Simulation summary

According to r2SCAN meta-GGA, Ar trapped at a vacancy of Ti in TiSi (Pnma) (Ar next to 7 Si and 4 Ti) has a minimum Ar-Si distance of 2.51 Å, a minimum Ar-Ti distance of 2.76 Å and an off-centre distance of argon from the closest ideal titanium site (vacated) of 0.54 Å.
According to r2SCAN meta-GGA, Ar trapped at a vacancy of Si in ZrSi2 (Cmcm) (the lowest of the inequivalent Si sites, Ar next to 12 Si and 4 Zr) has a minimum Ar-Si distance of 2.85 Å, a minimum Ar-Zr distance of 2.87 Å and an off-centre distance of argon from the closest ideal silicon site (vacated) of 0.07 Å.